Pm₂YSi₂ (P4/mbm, no. 127) by r²SCAN => density 5.72 g/cm³, energy above competing phases -20 meV/atom, states at Fermi level 0.57 per eV per atom
rock-salt cerium antimonide by r²SCAN => density 6.37 g/cm³, energy above competing phases -232 meV/atom, cohesive energy 4.67 eV/atom, states at Fermi level 0.31 per eV per atom
Sc₃Ga₄ (Immm, no. 71) by PBEsol => density 5.40 g/cm³, energy above competing phases 30 meV/atom, states at Fermi level 0.90 per eV per atom
bismuth copper oxytelluride (P4/nmm, no. 129) by r2SCAN+rVV10 => density 8.99 g/cm³, energy above competing phases 23 meV/atom, cohesive energy 3.65 eV/atom
Ba3Mo2O9 (R-3m) by r²SCAN => density 6.28 g/cm³, energy above competing phases 18 meV/atom, cohesive energy 5.83 eV/atom
cubic perovskite BaNpO₃ by r²SCAN => density 8.05 g/cm³, energy above competing phases 44 meV/atom, cohesive energy 6.37 eV/atom
Cd4Te3Se (Pmm2) by r2SCAN+rVV10 => density 5.74 g/cm³, energy above competing phases 8 meV/atom, cohesive energy 2.50 eV/atom
YAl₂Si₂ (P3̄m1, no. 164) by r²SCAN => density 3.30 g/cm³, energy above competing phases -12 meV/atom, cohesive energy 4.54 eV/atom, states at Fermi level 0.31 per eV per atom
Y₅Al₂Bi₂ (Cmce, no. 64) by r²SCAN => density 5.96 g/cm³, energy above competing phases -30 meV/atom, cohesive energy 4.35 eV/atom, states at Fermi level 0.31 per eV per atom
Ti₃NbAl₂C₂ (P3m1, no. 156) by r²SCAN => density 4.66 g/cm³, energy above competing phases 7 meV/atom, cohesive energy 6.12 eV/atom, states at Fermi level 0.33 per eV per atom
zircon-type ScPO4 (I41/amd) by r²SCAN => density 3.69 g/cm³, energy above competing phases -151 meV/atom, cohesive energy 6.29 eV/atom [expt.: density 3.7 g/cm³ (tetragonal)]
gamma-Y2Si2O7 (P21/c) by r²SCAN => density 4.05 g/cm³, energy above competing phases -22 meV/atom, cohesive energy 6.89 eV/atom [expt.: density 4.04 g/cm³ (γ, theoretical density)]
Sc₄Pb₂O (I4/mmm, no. 139) by r²SCAN => density 6.98 g/cm³, energy above competing phases 62 meV/atom, cohesive energy 4.82 eV/atom, states at Fermi level 0.41 per eV per atom
FeCo₂Sn₃ (Pmma, no. 51) by r²SCAN => density 8.37 g/cm³, energy above competing phases 141 meV/atom, cohesive energy 3.92 eV/atom, states at Fermi level 0.53 per eV per atom
cesium fluorosulfite (P2₁/m, no. 11) by r2SCAN+rVV10 => density 3.39 g/cm³, energy above competing phases 61 meV/atom, cohesive energy 4.05 eV/atom
AlGeTe₃ (P3̄1m, no. 162) by r2SCAN+rVV10 => density 5.37 g/cm³, energy above competing phases -2 meV/atom, cohesive energy 3.36 eV/atom
KOs₂O₆ (P1̄, no. 2) by r²SCAN => density 7.70 g/cm³, energy above competing phases -23 meV/atom, cohesive energy 5.13 eV/atom, states at Fermi level 0.28 per eV per atom
ZnCr2O4 (Fd-3m) by r²SCAN => density 5.39 g/cm³, energy above competing phases -58 meV/atom, cohesive energy 5.11 eV/atom [expt.: density 5.3 g/cm³ (cubic, 288 K)]
Sr₂MgNi₁₆ (R3m, no. 160) by r²SCAN => density 7.61 g/cm³, energy above competing phases 41 meV/atom, cohesive energy 4.20 eV/atom, states at Fermi level 0.98 per eV per atom
Hf₂TiN₃ (I4/mmm, no. 139) by r²SCAN => density 11.21 g/cm³, energy above competing phases 31 meV/atom, cohesive energy 7.19 eV/atom, states at Fermi level 0.34 per eV per atom
La₂ZrO₅ (Pnma, no. 62) by r²SCAN => density 5.65 g/cm³, energy above competing phases 23 meV/atom, cohesive energy 7.21 eV/atom
GdZnSbO (P4/nmm, no. 129) by r²SCAN => density 7.53 g/cm³, energy above competing phases -11 meV/atom, cohesive energy 4.56 eV/atom
Mn₅Ni₈Sn₃ (Pm3̄m, no. 221) by r²SCAN => density 8.54 g/cm³, energy above competing phases 33 meV/atom, cohesive energy 4.18 eV/atom, states at Fermi level 0.67 per eV per atom
Ca₃AsBr₃ (Pm3̄m, no. 221) by r²SCAN => density 3.47 g/cm³, energy above competing phases 6 meV/atom, cohesive energy 3.92 eV/atom